## NH(ad) → H(ad) + N(ad) on PtSi(011) (Si termination, b < a < c)
harmonic transition-state theory on rev-vdW-DF2 results
remark: this method missed its lab check on barriers; the surface itself rearranges
log10 k_fwd (s⁻¹) at 200 °C: -4.9
log10 k_fwd (s⁻¹) at 300 °C: -1.8
log10 k_fwd (s⁻¹) at 400 °C: 0.4
base-10 logarithm of the per-site reverse rate constant in s⁻¹ at 300 °C and unit coverages: 3.3

## amorphous In-Ga-Zn oxide (In:Ga:Zn = 5:1:6), Zn atom (bonded to 4 O; 2.46 Å from the defect) at interstitial H (charge -1; as a hydroxyl; nearest metals Zn at 2.1 Å, In at 2.4 Å, Zn at 2.5 Å, Zn at 2.6 Å and Zn at 2.9 Å)
r²SCAN results
remark: not checked against measurements; a learned potential made the glass; the structure isn't a minimum in HSE06; it may ionize in a larger cell; metals trap two of the electrons, and in HSE06 such forms are almost never as stable as charge +1; includes a lasting rearrangement of the glass; without the cell's charged background, about 0.2 eV higher per unit of positive charge; with the core hole its sign may differ
Zn 1s binding energy shift in the initial-state approximation, relative to the Zn mean in the pristine film: 0.26 eV
initial-state contribution to the Zn 1s binding energy shift, referenced to the same atom with no defect present: 0.38 eV